DFT results

[SOGGA] Ti2AlC MAX phase [P63/mmc], Cl substituting for C, 1 in 8 (remark: doubtful: it includes the strain energy of another functional's geometry): substitution energy = 1.29 eV
[DFT-PBEsol] Ti5Si3 [P63/mcm], Cd substituting for Si, 1 in 12: substitution energy = 2.97 eV